In₅AlN₆ (P31m) was studied in PBE0, where its calculated minimum direct band gap equals 1.975 eV.
Within PET-OMat-S (machine-learned potential), Zr₆GaSn (P6̄m2) ((0001) plane strained biaxially by -3%) is found to have a total energy per atom referenced to zero strain of 25.65 meV/atom and a mean in-plane stress σ∥ (positive = tensile) of -6.809 GPa.